Computed values

Task: estimate the r2SCAN result for a stack of SiO2 on Si(001) (model 2) (heterointerface 2) (remark: one small model of the interface; the same calculation in HSE06 missed its lab check).
Answer: valence band offset, E_VBM(Si) − E_VBM(a-SiO2) 3.15 eV and conduction band edge offset between Si and amorphous SiO2 (positive when the Si edge is lower) 2.46 eV

Task: estimate the HISS result for a HfO2/SiO2 stack on a (001)-oriented silicon substrate, with SiO2 next to the silicon (interface 2, the first interface of SiO2 with HfO2) (remark: one small model of the interface; the same calculation in HSE06 missed its lab check).
Answer: height of the valence band edge of amorphous SiO2 above that of amorphous HfO2 -0.39 eV and conduction-band discontinuity ΔEc, amorphous HfO2 minus amorphous SiO2 -1.79 eV

Task: estimate the TASK result for a stack of orthorhombic HfO2(100) on amorphous SiO2 (heterointerface 1) (remark: one small model of the interface; the same calculation in HSE06 missed its lab check).
Answer: valence band offset (VBM of orthorhombic HfO2 less that of amorphous SiO2) 0.56 eV and conduction band offset (CBM of amorphous SiO2 less that of orthorhombic HfO2) 2.14 eV